According to HSE06+D3(BJ), triclinic C3H6N8 in P-1 (pressure: 1 GPa) has a calculated bandgap energy of 5.24 eV.
At the DFT-PBEsol level, cubic HfRu3C (hafnium ruthenium carbide) in Pm-3m (-1.6% (110) biaxial strain) shows a calculated bandgap energy of 0.00 eV.
According to vdW-DF2, hexagonal intermetallic HfNi7 in P-6m2 (shear strain of +1.2% between the [1-100] and [0001] directions) has a calculated bandgap energy of 0.00 eV.
At the DFT-HSE06 level, rhombohedral SrTiH4 (strontium titanium hydride) in R-3m (pressure: 8 GPa) shows a calculated bandgap energy of 0.00 eV.
According to M06-2X, C5H10N2O6 in P21 (at 2 GPa) has a calculated bandgap energy of 9.60 eV.
At the DFT-HSE06 level, Y2Pt in Pnma shows a calculated bandgap energy of 0.00 eV.
At the DFT-HSE06 level, monoclinic GeCu2O4 in C2/c (-0.5% (110) biaxial strain) shows a calculated bandgap energy of 3.17 eV.
At the DFT-r2SCAN level, orthorhombic intermetallic Co5RuAl6 in Cmmm shows a calculated bandgap energy of 0.00 eV.
At the DFT (LDA) level, rhombohedral Hg2Cd5S4Se3 in R3m shows a calculated bandgap energy of 0.00 eV.
At the DFT-PBEsol level, cubic Ru3As (ruthenium arsenide) in Pm-3n shows a calculated bandgap energy of 0.00 eV.
At the r2SCANh level, orthorhombic MgHg2Zn2Te5 (magnesium mercury zinc telluride) in Imm2 shows a calculated bandgap energy of 1.19 eV.
At the DFT-HSE06 level, Al3BAs3Sb in Amm2 (-3% uniaxial strain along [001], other dimensions held) shows a calculated bandgap energy of 1.40 eV.